DFT results

When holes in the valence band of BaCuScTeSe₂ (Cmcm, orthorhombic) is calculated with HSE06+SOC, the Seebeck coefficient at 300 K (doping 1e+18 per cm³) is 398 μV/K, the Seebeck coefficient at 300 K (doping 1e+19 per cm³) is 210 μV/K, the Seebeck coefficient at 300 K (doping 1e+20 per cm³) is 77 μV/K and the Seebeck coefficient at 300 K (doping 1e+21 per cm³) is 24 μV/K.
When holes in the valence band of Cu₂ZnO₄ (I4₁/amd, tetragonal) is calculated with r²SCAN+SOC (remark: The undoped crystal's own electrons and holes change the coefficient by 10 μV/K or more up to 10¹⁹ per cm³ at 600 K and up to 10²⁰ at 900 K, and the second set's often at heavier doping and lower temperature too. Those values, of which some even have their sign reversed, hang on the gap, and on giving electrons and holes the same relaxation time. r2SCAN usually makes a gap too narrow. HSE06 gives these bands a gap of 2.26 eV), the Seebeck coefficient at 300 K (doping 1e+18 per cm³) is 807 μV/K, the Seebeck coefficient at 300 K (doping 1e+19 per cm³) is 609 μV/K, the Seebeck coefficient at 300 K (doping 1e+20 per cm³) is 411 μV/K and the Seebeck coefficient at 300 K (doping 1e+21 per cm³) is 215 μV/K.
We ran r²SCAN+SOC on free carriers (electrons) in C₆H₁₂Cl₂GeSe₂ (Cmc2₁, orthorhombic) and found that its Seebeck coefficient at 300 K (doping 1e+18 per cm³) is -619 μV/K, its Seebeck coefficient at 300 K (doping 1e+19 per cm³) is -422 μV/K, its Seebeck coefficient at 300 K (doping 1e+20 per cm³) is -231 μV/K and its Seebeck coefficient at 300 K (doping 1e+21 per cm³) is -66 μV/K.
We ran HSE06+SOC on free carriers (electrons) in Ag₂CdSnTe₄ (I-42m, tetragonal) and found that its Seebeck coefficient at 300 K (doping 1e+18 per cm³) is -164 μV/K, its Seebeck coefficient at 300 K (doping 1e+19 per cm³) is -73 μV/K and its Seebeck coefficient at 300 K (doping 1e+20 per cm³) is -56 μV/K.